## In2Ga2AsSb2P in Pm
DFT-r2SCAN results
Sb–neighbour distance averaged over the 4 closest atoms: 2.716 Å
P–neighbour distance averaged over the 4 closest atoms: 2.519 Å

## CdMgSi2Sb3P in P1
DFT-r2SCAN results
Sb–neighbour distance averaged over the 4 closest atoms: 2.700 Å

## Ga3InSb3As in Pmm2
DFT-r2SCAN results
Sb–neighbour distance averaged over the 4 closest atoms: 2.701 Å

## AlIn3Sb3As in Pmm2
DFT-HSE06 results
Sb–neighbour distance averaged over the 4 closest atoms: 2.787 Å